Compound & Space group & Case & Method & Remark & Result \\
\hline
gaseous PH2(OMe) & - & name: methoxyphosphine & binary-encounter-Bethe (BEB) theory on G0W0 levels//ωB97X-D3(BJ) & not checked against measurements & total electron impact ionisation cross-section at 12 eV 0.367 Å²; total electron impact ionisation cross-section at 15 eV 1.29 Å²; total electron impact ionisation cross-section at 20 eV 3.21 Å²; total electron impact ionisation cross-section at 30 eV 6.13 Å²; total electron impact ionisation cross-section at 50 eV 8.48 Å²; total electron impact ionisation cross-section at 70 eV 8.96 Å² \\
low-density a-InGaZnO4 (ρ = 5.24 g/cm³) & - & O atom (neighbours Zn at 1.92 Å (which has 4 O), In at 2.07 Å (4 O), In at 2.12 Å (4 O); 1.87 Å from the defect) at an O vacancy (charge +2; the missing O was bonded to 1 In, 1 Ga and 1 Zn; nearest metals Zn at 1.8 Å, In at 2.3 Å, Ga at 2.5 Å, Ga at 3.5 Å and In at 4.0 Å) & r²SCAN ΔSCF & not checked against measurements; a learned potential made the glass; includes a lasting rearrangement of the glass; without the cell's charged background, about 0.2 eV higher per unit of positive charge & O 1s chemical shift in binding energy, referenced to the average of all O sites in the defect-free film 0.27 eV \\
interstitial Ru in amorphous TiSi2O6 & - & charge +2, Fermi level at mid-gap, mean over cells' lowest sites & r2SCAN & not checked against measurements; a learned potential made the glass & solution energy relative to bulk Ru 2.11 eV; solution energy relative to an isolated Ru atom -4.17 eV \\
amorphous phase of In-Ga-Zn-O with 3:1:2 cation stoichiometry & - & Zn atom (bonded to 4 O; 2.95 Å from the defect) at an O vacancy (charge +2; the missing O was bonded to 2 In and 1 Zn; nearest metals Zn at 2.2 Å, In at 2.6 Å, In at 2.6 Å, Zn at 2.9 Å and In at 3.1 Å) & HSE06 on r²SCAN geometries & such values missed their lab check; a learned potential made the glass & nuclear quadrupole coupling constant C_Q of ⁶⁷Zn 20.3 MHz \\
NbSi2 & P6222 & Pd migration by the vacancy mechanism, on Si's site, paired with a vacancy of Si & r2SCAN & not checked against measurements; activation energies built on it missed their lab check & activation energy for migration in the [001] direction 1.07 eV; upper bound on the migration barrier for three-dimensional diffusion 1.33 eV; energy of the highest solute–vacancy exchange transition state above the lowest-energy solute–vacancy pair 1.07 eV \\
amorphous In-Ga-Zn oxide (In:Ga:Zn = 10:1:1) & - & O atom (bonded to 2 In and 1 Ga; 3.11 Å from the defect) at an O vacancy holding one H (charge +1; as H on metal; the missing O was bonded to 3 In and 1 Ga; nearest metals Ga at 1.8 Å, In at 2.2 Å, In at 2.5 Å, In at 2.8 Å and In at 3.6 Å) & LAK on r²SCAN geometries & such values missed their lab check; a learned potential made the glass; the structure isn't a minimum in HSE06 & C_Q(¹⁷O) 4.30 MHz \\
reaction Al(dmap)* → Al* + dmap* on Al-terminated NiAl(100) & - & dmap: 1-dimethylamino-2-propoxide & harmonic transition-state theory on rev-vdW-DF2 & this method missed its lab check on barriers; DFT didn't follow the whole path & log10(kf/s⁻¹) at 200 °C 2.4; log10(kf/s⁻¹) at 300 °C 4.2; log10(kf/s⁻¹) at 400 °C 5.5; log10 kb (s⁻¹ per site, unit coverages) at 300 °C 1.7 \\
pristine (010) facet of β-phase Ga2O3 & - & C atom (in C4H10AlO; bonded to 3 H and Al) of reacted AlMe2(OiPr) (split into C4H10AlO (on Ga and O) and CH3 (on Ga)), coverage 0.73 per nm² & PBEsol ΔSCF on r²SCAN+rVV10 geometries & its lab check passed, but had no case like this; the surface is metastable, as it has a lower form; other products may be lower & C 1s binding energy (referenced to the vacuum level of the adsorbate-free surface, calibrated to one measured line) 288.80 eV \\
amorphous gallium-zinc oxide (2:1 Ga:Zn) & - & Zn atom (bonded to 4 O; 3.87 Å from the defect) at interstitial H (charge -1; as a hydroxyl; nearest metals Ga at 2.4 Å, Zn at 2.7 Å, Ga at 2.8 Å, Ga at 3.0 Å and Ga at 3.0 Å) & HSE06 on r²SCAN geometries & such values missed their lab check; a learned potential made the glass; metals trap two of the electrons & nuclear quadrupole coupling constant C_Q of ⁶⁷Zn 21.9 MHz \\
interstitial Ga in amorphous TiB2 & - & relaxed from the largest voids, mean over sites & RPBE on r²SCAN geometries & the same calculation in r2SCAN missed its lab check; a learned potential made the glass; other atoms move most in some hops; the glass settled further at some sites; an estimate, as the glass settled further at some sites; single hops understate the barrier to diffusion & insertion energy at the transition state of the easiest hop, with respect to bulk Ga 2.24 eV \\
low quartz (SiO2) & - & defect pair of Li in an interstitial position and a substitutional Ga impurity at the Si site, charge -1, spin 1/2, about C1 symmetry & HSE06 & this charge is never the stable one & net spin magnetization summed over all Ga sites 0.48 electrons; net spin magnetization summed over all Li sites 0.00 electrons; net spin magnetization summed over all O sites 0.49 electrons; net spin magnetization summed over all Si sites 0.03 electrons \\
MgZnO2 in space group Pmc2₁ with 1.56% F substitution on the O sublattice, 6.6×10²⁰ cm⁻³ & - & ordered alloy, periodic array of neutral dopants, site beside 2 Mg and 2 Zn, at the undoped r2SCAN lattice, site symmetry m, no spin-orbit coupling & LAK on r²SCAN geometries & the same calculation in HSE06 missed its lab check; another form is close in energy, and other methods may prefer it & EF − E_VBM 3.518 eV; increase in the optical gap ΔEg,opt 0.669 eV; electron conductivity effective mass 0.448 m_e; unscreened Drude plasma energy 1.43 eV \\